Computed values

crystal, symmetry, theory, theoretical Eg^dir [eV]
BaGa2B2O7, #155, DD-RSH-CAM, 8.321
CdPb3S3Se, #160, SCAN0, 1.889